Q: What does r2SCAN+SOC give for AgF6Rb2Ru (space group No. 225)?
A: The net magnetization is 0.10 μ_B/atom.

Q: What does GGA-PBEsol give for BaSrNi6 (space group R-3m) (at 2 GPa)?
A: The volume per atom is 17.7 Å³/atom.

Task: estimate the LDA result for CdKRbTe (space group No. 216).
Answer: bulk modulus K 19 GPa

Q: What does B3PW91 give for Br4Cs2F2Ti (space group No. 12)?
A: The calculated bandgap is 3.18 eV.

Task: estimate the HSE result for LaPRhSi (space group No. 129).
Answer: formation energy per atom -1.37 eV/atom

Task: estimate the LDA result for PtCo3 (space group Imm2).
Answer: volume per atom 11.4 Å³/atom

Q: What does r²SCAN give for CIn2N2O2 (space group No. 164)?
A: The formation energy per atom is -0.88 eV/atom.

Q: What does HSE give for S (space group No. 221) (under 1.5 GPa)?
A: The density of states N(E) averaged over approximately EF ± 0.2 eV is 0.364 states/eV per atom.